{"formula": "perovskite BaTiO3 with 2 Ca for Ba and 2 Zr for Ti in 8 formula units", "case": "one quasi-random cell, stress-free", "xc": "HSE06 on r2SCAN+rVV10 geometries", "remark": "not checked against measurements", "ΔEf w.r.t. 0.75 BaTiO₃ + 0.25 CaZrO₃ (both perovskite) [meV per formula unit]": 84.3}